The (010) face of Cd₂Hg₃S₃Se₂ (Imm2, No. 44) (8.5 Å thick film) was studied in hybrid DFT (HSE06), where its calculated smallest direct gap equals 1.613 eV.
Sc incorporated on the Cu sublattice (ScCu) in AlCuPt₂ (P4/mmm, No. 123) (1/8 substitution) was studied in DFT (PBEsol), where its density of states within about 0.4 eV of the Fermi energy equals 0.258 states/eV per atom.